DFT results

r2SCAN meta-GGA run on MgAgVO4 (I-4) finished: average electron effective mass = 1.39 m_0
DFT (PBEsol) run on CdTlAs3O6 (R3) finished: average electron effective mass = 0.87 m_0
vdW-DF3-opt1 run on Rb2LaAgI6 (P-3m1) finished: average electron effective mass = 0.52 m_0
PBEsol+SOC run on La2GaFeO6 (R-3) (remark: not the ground state; doubtful: the gap is so narrow that the bands may be inverted) finished: average electron effective mass = 3.32 m_0
GAM run on TiSn3S8 (R-3m) finished: average electron effective mass = 0.77 m_0
HSE06 hybrid DFT run on BaAu2SnSe4 (I222) finished: average electron effective mass = 0.36 m_0
DFT-LDA run on CsKSe (P4/nmm) finished: average electron effective mass = 0.25 m_0
DFT (PBEsol) run on potassium metagallate (KGaO2) (P-3m1) finished: average electron effective mass = 0.32 m_0